We ran OFR2 on MgGeO3 (P21/m) (at 4 GPa) and found that its hole eff. mass (directional harmonic avg.) is 3.892 mₑ.
When LaSeO (Cmce, No. 64) is calculated with TASK (remark: doubtful), the hole eff. mass (directional harmonic avg.) is 0.583 mₑ.
We ran DFT (PBEsol) on Pb₂GeO₄ (I4/mmm, No. 139) (remark: doubtful) and found that its hole eff. mass (directional harmonic avg.) is 0.762 mₑ.
We ran AM05 on TaLaMg₂O₆ (R3̄, No. 148) (under uniaxial strain of +2% in the [112̄0] direction) (remark: doubtful) and found that its hole eff. mass (directional harmonic avg.) is 2.512 mₑ.
We ran DFT (PBEsol) on BiLi₉Sb₂ (Immm, No. 71) ((001)-plane biaxial strain: +1.5%, cell clamped out of plane) and found that its hole eff. mass (directional harmonic avg.) is 0.262 mₑ, its ΔE vs. the undeformed cell is 2.130 meV per atom and its mean in-plane stress σ_∥ (positive = tensile) is 1.255 GPa.
When Ag₂SiSeTe₂ (Cmc2₁, No. 36) (+0.8% equibiaxial strain in (100)) is calculated with DFT (r2SCAN), the hole eff. mass (directional harmonic avg.) is 0.599 mₑ, the ΔE vs. the undeformed cell is 0.691 meV per atom and the mean in-plane stress σ_∥ (positive = tensile) is 0.501 GPa.
When As₂Se₃ (C2/m, No. 12) is calculated with r2SCAN+D3(BJ) (remark: doubtful), the hole eff. mass (directional harmonic avg.) is 0.273 mₑ.
We ran TM on InAl2P3 (C2/m) (at 1 GPa) (remark: doubtful) and found that its hole eff. mass (directional harmonic avg.) is 0.370 mₑ.
When CSe₂ (Pa3̄, No. 205) (under 1 GPa) is calculated with rVV10, the hole eff. mass (directional harmonic avg.) is 0.898 mₑ.
When C2N2Te3 (Pnma) (at 2 GPa) is calculated with rVV10 (remark: doubtful), the hole eff. mass (directional harmonic avg.) is 1.053 mₑ.
When corundum-type Mg4Ta2O9 (P-3c1) (+1.5% biaxial strain in the (0001) plane, other dimensions held) is calculated with DFT (PBEsol) (remark: doubtful), the hole eff. mass (directional harmonic avg.) is 2.802 mₑ.
We ran vdW-DF-cx on Zr3PtS8 (P-3m1) and found that its hole eff. mass (directional harmonic avg.) is 1.191 mₑ.
When C₈H₁₈N₂Te₄ (C2/m, No. 12) (under 2 GPa) is calculated with DFT-LDA, the hole eff. mass (directional harmonic avg.) is 2.009 mₑ.
When Be₄Hg₂S₃Se₃ (P3m1, No. 156) is calculated with TASK, the hole eff. mass (directional harmonic avg.) is 0.823 mₑ.
We ran TM on Ga₅ScB₂N₈ (P3m1, No. 156) (constrained to the ScAl₅B₂N₈ lattice) and found that its hole eff. mass (directional harmonic avg.) is 0.728 mₑ.
When ZnPb₃STe₃ (R3m, No. 160) is calculated with TASK, the hole eff. mass (directional harmonic avg.) is 0.475 mₑ.
We ran DFT (PBEsol) on dolomite CaMgC2O6 (R-3) (+1.6% uniaxial strain along [11-20]) (remark: doubtful: two programs disagree under PBEsol) and found that its hole eff. mass (directional harmonic avg.) is 3.968 mₑ.
We ran DFT (r2SCAN) on V₂Sr₃O₈ (R3̄m, No. 166) ((101̄0)-plane biaxial strain: +2%, cell clamped out of plane) (remark: doubtful) and found that its hole eff. mass (directional harmonic avg.) is 2.179 mₑ.
We ran rVV10 on C8H32B6CrO2 (P21/c) (at 4.5 GPa) (remark: not the ground state; doubtful: the run may have ended in a false, metastable or unconverged electronic or spin state) and found that its hole eff. mass (directional harmonic avg.) is 8.093 mₑ.
We ran TASK on CO₂ (Pa3̄, No. 205) (under 6 GPa) and found that its hole eff. mass (directional harmonic avg.) is 3.422 mₑ.
When Ge₂S₃H₂ (R3̄, No. 148) (+0.75% equibiaxial strain in (0001)) is calculated with rev-vdW-DF2 (remark: doubtful: two programs disagree under rev-vdW-DF2), the hole eff. mass (directional harmonic avg.) is 6.895 mₑ.
We ran DFT (PBEsol) on TiPbBaSe₄ (P2₁/m, No. 11) (remark: doubtful) and found that its hole eff. mass (directional harmonic avg.) is 0.960 mₑ.
When Al₄Ga₃InAs₈ (C2, No. 5) (under 3 GPa) is calculated with DFT (r2SCAN), the hole eff. mass (directional harmonic avg.) is 0.211 mₑ.
When GaB4N3P2 (R3m) is calculated with revTPSS (remark: doubtful: the gap is so narrow that the bands may be inverted), the hole eff. mass (directional harmonic avg.) is 0.397 mₑ.
We ran DFT (PBEsol) on YbBiO4 (I41/amd) (remark: 4f levels left out) and found that its hole eff. mass (directional harmonic avg.) is 1.364 mₑ.
When Mn₂GeI₆ (P3̄1m, No. 162) is calculated with r2SCAN+rVV10, the hole eff. mass (directional harmonic avg.) is 1.389 mₑ, the Voigt–Reuss–Hill shear modulus is 10.45 GPa, the VRH Young's modulus is 26.39 GPa, the C11 is 49.02 GPa, the C12 is 14.27 GPa and the C13 is 7.58 GPa.
We ran r2SCAN+D3(BJ) on C₅N₄ (R3c, No. 161) (+6.75% shear, axes [11̄00] and [112̄0]) (remark: doubtful) and found that its hole eff. mass (directional harmonic avg.) is 2.665 mₑ.
When Na2LiWO3Br3 (R3) is calculated with HLE16 (remark: doubtful), the hole eff. mass (directional harmonic avg.) is 1.408 mₑ.
When C6Cl6 (P21/c) is calculated with r2SCAN+D4+SOC (remark: doubtful), the hole eff. mass (directional harmonic avg.) is 3.477 mₑ.
When HgAgSI (Pmma, No. 51) (+1.6% equibiaxial strain in (001)) is calculated with DFT (PBEsol) (remark: doubtful: it relaxed to a cell whose proportions differ from the given one's by over 8%), the hole eff. mass (directional harmonic avg.) is 1.135 mₑ, the ΔE vs. the undeformed cell is 1.397 meV per atom and the mean in-plane stress σ_∥ (positive = tensile) is 0.518 GPa.
We ran DFT (r2SCAN) on CdLiKSe₂ (C2/m, No. 12) and found that its hole eff. mass (directional harmonic avg.) is 0.657 mₑ.
We ran r2SCAN+rVV10 on BiScS₃ (R3c, No. 161) (+1% equibiaxial strain in (0001)) and found that its hole eff. mass (directional harmonic avg.) is 0.998 mₑ.